DFT results

Calculations on a Ge vacancy with added H near the interface of pseudomorphic Si0.5Ge0.5 on Si(001) (3.5 Å into the Si0.5Ge0.5 from interface 1) with HSE06 (remark: one site in one model) yield a net spin magnetic moment in charge state -1 of 0.00 Bohr magnetons, a shortest bond length of the H atom, to Si, charge state -1 of 1.485 angstrom and an IAO charge of the H atom, charge state -1 of -0.08 e.